Calculated properties

Formula  Space group  System  Method  Remark  Magnetic moment [μ_B/atom]
double perovskite La2ZnIrO6  -  (010) slab, 5.7 Å film  r2SCAN+D3(BJ)  -  0.10
FePt2  -  (10-10)-oriented film, about 15 Å thick, with Mn for the outermost Fe  GGA-PBEsol  -  1.35
Cr2AlC  R3m  (11-20) slab, 8.4 Å film  GGA-PBEsol  -  0.39
UCu2P2  P-3m1  -  LDA  -  0.40
Ba2ZrMnO6  Fm-3m  -  GGA-PBEsol  not the ground state  0.30
NiI3  P321  -  GGA-PBEsol  -  0.06
MgMn2F6  R-3  (0001) slab, 5.1 Å film  r²SCAN  -  1.11
LaY2Fe2Ni7  C2  -  r²SCAN  -  0.56
Co12Ni3Pd  P-6m2  -  optPBE-vdW  -  1.30
Co3PtPd2  C2/m  (100) surface, 5.5 Å film  r2SCAN+rVV10  -  1.21
CmCl3  P63/m  -  BLYP+U  -  1.75
LiVSi2O6 clinopyroxene  C2/c  (110) slab, 12.5 Å film  HSE  -  0.20